First-principles data

orthorhombic Zn5CdGeO8 (space group Immm) was studied in r2SCAN, where its median of the energy distribution of optical transitions equals 8.784 eV.
Within MACE-MPA-0 (machine-learned potential), monoclinic Fe2Au6Cu (space group C2/m) is found to have a ΔH_f of 0.11 eV/atom.